Calculated properties

trigonal Ni-Ag-In compound Ni5AgIn9 (space group P31m, no. 157), Cd_In (next to 1 Ag, 6 In and 4 Ni), 11.1% Cd-doped by DFT-PBEsol -> density of states within about 0.4 eV of the Fermi energy 0.340 states/eV per atom
orthorhombic Pt-Au-Cu compound PtAu5Cu6 (space group Immm, no. 71) by HISS -> density of states within about 0.4 eV of the Fermi energy 0.181 states/eV per atom
orthorhombic zirconium tantalum niobium nitride (Zr4TaNb3N8) (space group Amm2, no. 38), V_N⁰ (next to 1 Nb, 1 Ta and 4 Zr), calculated in a cell of 32 atoms by DFT-r2SCAN -> density of states within about 0.4 eV of the Fermi energy 0.386 states/eV per atom
monoclinic tin germanide (Sn5Ge7) (space group Cm, no. 8) by OFR2 -> density of states within about 0.4 eV of the Fermi energy 0.079 states/eV per atom
CaLa3Se4 (space group Cmmm), S substituting for Se (next to 2 Ca and 4 La), 1 in 16 by r2SCAN+D3(BJ) -> density of states within about 0.4 eV of the Fermi energy 0.505 states/eV per atom
orthorhombic Y-Co-Pt compound Y5Co2Pt (space group Fmmm, no. 69), Pt_Co⁰, calculated in a cell of 32 atoms by DFT-HSE06 -> density of states within about 0.4 eV of the Fermi energy 0.672 states/eV per atom
trigonal manganese cobalt germanide (Mn2Co3Ge) (space group P-3m1, no. 164) by DFT-HSE06 -> density of states within about 0.4 eV of the Fermi energy 0.324 states/eV per atom, spin polarization around the Fermi energy -13.96 %, largest local spin magnetic moment μ_spin 3.586 μ_B
cubic Nb-Ru-Au compound Nb6RuAu (space group Pm-3, no. 200), V_Nb⁰, calculated in a cell of 32 atoms by HISS -> density of states within about 0.4 eV of the Fermi energy 0.548 states/eV per atom